| Compound | Symmetry | Case | Theory | Remark | Result |
|---|---|---|---|---|---|
| Mg2CrCo3S8 | R-3m | Zn substituting for Co, 1 in 6 | r2SCAN+rVV10 | not the ground state; doubtful: the moment doesn't fit the electron count, so bands are partly filled on this k-mesh | calculated largest spacing between adjacent energy levels near the Fermi level 0.693 eV; calculated HOMO-LUMO energy gap ΔEHL 0.000 eV |
| tetragonal Pd6CuGa | P4/mmm | - | LDA | - | density of states within about 0.4 eV of the Fermi energy 0.913 states/eV per atom |
| Ir5Rh4 | Immm | (001) surface, 22.8 Å film | OFR2 | - | density of states within about 0.2 eV of the Fermi energy 1.147 states/eV per atom |
| tetragonal Ta4Ir | I4/m | Co_Ir, 1 in 5 | r2SCAN | - | lattice parameter along the a axis 7.174 Å; c lattice constant 3.311 Å; average bond length at the dopant site (8 nearest neighbors) 2.769 Å; per-atom volume change ΔV/V0 -0.703 % |
| tetragonal Zr5In2Sn | I4/mcm | Pb_In, 1 in 8 | r2SCAN | - | lattice parameter along the a axis 7.590 Å; c lattice constant 12.72 Å; average bond length at the dopant site (9 nearest neighbors) 3.012 Å; per-atom volume change ΔV/V0 0.275 % |
| Pt5SnP | P4/mmm | Ir substituting for Pt (11-fold site), 1 in 20 | AM05 | doubtful: it includes the strain energy of another functional's geometry | substitution energy 0.17 eV |
| monoclinic Nb3WV2C6 | Pm | Ta_Nb (site 3 of 3), 1 in 6 | r2SCAN | - | substitution energy -0.13 eV |
| Nb2W2S5Se3 | Pm | Sb substituting for Se (site 1 of 3), 1 in 6 | rVV10 | - | substitution energy 1.88 eV |
| InSiTe3 | P-31m | sheet, 2 layers | rev-vdW-DF2 | - | EA 4.76 eV |
| tetragonal SrRhAl4Si2 | P4/mmm | Hg_Al, 1 in 16 | PBEsol | - | density of states within about 0.4 eV of the Fermi energy 0.241 states/eV per atom |
| trigonal In5AlN5As | P3m1 | Ge_Al, 1 in 4 | HSE12 | doubtful | cell spin magnetic moment 1 Bohr magnetons |
| tetragonal Y4HfN5 | I4/m | - | HSE06 | - | density of states within about 0.2 eV of the Fermi energy 0.122 states/eV per atom |